Computed values

NiSi (nickel silicide) (space group Pnma), isolated 0.67 nm thick (010) slab, 4 atomic layers, with 3.5 Cl atoms/nm² adsorbed in an ordered layer on the top face, 300 K, current along [100]
functional: DFT-r2SCAN
remark: not checked against measurements
ballistic conductance per unit width G/W: 4.17 G₀/nm
specific ballistic conductance Gb/A: 0.484 ×10¹⁵ S/m²
ballistic conductance per unit area relative to bulk: 0.748
conductivity normalised by its bulk value at the same constant τ: 0.466
ballistic conductance relative to the clean film along the same crystal direction: 0.710

missing oxygen atom in the amorphous InGaZnO4 network, 168-atom sample no. 6
functional: HISS + transition-state theory with r²SCAN prefactors
remark: a learned potential made the glass; not checked against measurements
log10 of the defect diffusion coefficient in cm²/s for charge state +2 at 100 °C: -21.1
log10 of the defect diffusion coefficient in cm²/s for charge state +2 at 200 °C: -17.1
log10 of the defect diffusion coefficient in cm²/s for charge state +2 at 300 °C: -14.5

periodic bulk crystal of Al2O3 (space group R-3c), etch reaction 1/2 Al2O3(s) + 3 HCl(g) + DME(g) → AlCl3(DME)(g) + 1.5 H2O(g) (DME = 1,2-dimethoxyethane)
functional: r²SCAN+rVV10
overall reaction energy per removed atom: 0.07 eV

amorphous Ga2O3, Ga atom (bonded to 5 O at 1.84 to 1.98 Å), defect-free, quenched sample 7
functional: HSE06 on r²SCAN geometries
remark: such values missed their lab check; a learned potential made the glass
⁷¹Ga quadrupole coupling constant (C_Q): -17.2 MHz

InP (indium phosphide) (space group F-43m), Cu on In's site at the P core of the perfect 60° dislocation, Burgers vector 1/2⟨110⟩, line along ⟨110⟩, glide plane (111), core structure: glide set, with a 5/7 ring and a single period, one defect per 16.7 Å of line
functional: DFT-r2SCAN
nearest-neighbor distance of Cu at the dislocation core, charge state +2: 2.27 Å
Löwdin atomic charge of Cu at the dislocation core (defect charge state +2): 0.68 e
core-centre distance of the minimum-energy site, charge +2: 1.3 Å
percentage excess in Voronoi volume, in the pristine core, at its preferred site in charge state +2: -2.5 %

oxygen interstitial near the interface between orthorhombic Hf0.5Zr0.5O2(100) and amorphous SiO2, 0.2 Å into the orthorhombic Hf0.5Zr0.5O2 from interface 1, bonded to 1 Hf + 2 Zr at charge +1, bonded to 1 Hf + 2 Zr at charge -2
functional: DFT-HSE06
remark: one site in one model; the defect moves or rebonds away from this site; this method missed its lab check
thermodynamic transition level (+1/0) with respect to the valence band maximum of orthorhombic Hf0.5Zr0.5O2: 1.80 eV
(+1/0) transition level below the conduction band minimum of orthorhombic Hf0.5Zr0.5O2: 3.76 eV
+1/0 CTL referenced to the VBM of amorphous SiO2: 2.41 eV
CTL (+1/0) depth below the a-SiO2 CBM: 5.06 eV
thermodynamic transition level (0/-2) with respect to the valence band maximum of orthorhombic Hf0.5Zr0.5O2: 1.98 eV
(0/-2) transition level below the conduction band minimum of orthorhombic Hf0.5Zr0.5O2: 3.59 eV

gas-phase ion-pair formation e⁻ + NbF4(NEtMe) → NbF3(NEtMe)⁺ + F⁻ + e⁻
functional: r²SCAN-D4//ωB97X-D3(BJ)
remark: not checked against measurements
thermochemical threshold at 0 K: 8.81 eV

Pd2Si (space group P-62m), B migration by the interstitial mechanism, in the fastest direction, nearly isotropic, under 1 bar each of B2H6 and H2, as if the solution stayed dilute and no compound formed
functional: r²SCAN + harmonic transition-state theory
remark: not checked against measurements; beyond the dilute limit, so only a formal value
base-10 logarithm of the permeability in atoms per meter per second at 400 °C: 11.4
base-10 logarithm of the permeability in atoms per meter per second at 800 °C: 17.7